Computed values

crystal; symmetry; method; energy of the cheapest swap of two unlike atoms [eV]
ZnMn₂N; Cmcm; r²SCAN; 1.63